## α-Al2O3, vacancy on the Al sublattice (V_Al), charge +2, spin 3/2, about C1 symmetry, nucleus: O with 3 Al at 1.85 to 1.95 Å, 3.06 Å from the atom with the most spin
HSE06 results
remark: a lower, rearranged state exists; the state is in doubt
net p spin on the atom (in its PAW sphere): 0.613 electrons

## GaN, substitutional Ge on the Ga site next to a vacancy on the Ga sublattice (Ge_Ga–V_Ga), charge -1, spin 1/2, about Cs symmetry, nucleus: N with 3 Ga at 1.92 Å, with the most spin
HSE06 results
net p spin on the atom (in its PAW sphere): 0.542 electrons

## HfSiO4 [No. 141], substitutional Al on the Si site (Al_Si), charge 0, spin 1/2, about Cs symmetry, nucleus: O with 1 Al at 1.82 Å and 2 Hf at 2.20 to 2.35 Å, with the most spin
HSE06 results
remark: a lower, rearranged state exists
net p spin on the atom (in its PAW sphere): 0.670 electrons

## ZnO, substitutional As on the O site (As_O), charge +1, spin 1, about C1 symmetry, nucleus: O with 4 Zn at 1.92 to 1.99 Å, 3.31 Å from the atom with the most spin
HSE06 results
net p spin on the atom (in its PAW sphere): 0.041 electrons